r²SCAN gives the (11-20) surface plane of Ga2AlP2As (space group P3m1, #156) (5.9-Å-thick slab) a theoretical band gap Eg of 0.70 eV.
r2SCAN+rVV10 predicts that Sb substituting for Mo in 2H-MoSe2 (space group P63/mmc) (1 in 8) has a total spin moment ms of the cell of 1 Bohr magnetons and a highest spin moment of any atom of 0.312 Bohr magnetons.
MS2 gives the (100) surface plane of GeSi2 (space group C2/m, #12) (17.5 Å film with H-terminated surfaces) a theoretical band gap Eg of 1.18 eV.
rev-vdW-DF2 predicts that the (11-20) surface plane of ordered AlAs0.5Sb0.5 (space group P3m1, #156) (8.4-Å-thick slab) has a theoretical minimum direct energy gap of 1.356 eV.
GGA-PBE predicts that niobium incorporated on the hafnium sublattice in HfZrGeTiO8 (space group I-4, #82) (substitution level 1/4) has a total spin moment ms of the cell of 0.998 Bohr magnetons and a highest spin moment of any atom of 0.815 Bohr magnetons.
vdW-DF-C09 predicts that scandium incorporated on the magnesium sublattice in magnesium osmium hydride (Mg2OsH6) (space group Fm-3m, #225) (substitution level 1/8) has a theoretical widest DOS gap near the Fermi level EF of 3.060 eV and a theoretical electronic gap between occupied and empty levels of 0.000 eV.
GGA-PBEsol predicts that HfPdBi intermetallic (space group I4mm, #107) has a D(E) averaged from about 0.4 eV below to about 0.4 eV above EF of 0.534 states/eV per atom.
LDA predicts that the (001) surface plane of hafnium tin oxide (HfSnO4) (space group P2_1/c, #14) (5.3-Å-thick slab) has an EA of 4.81 eV.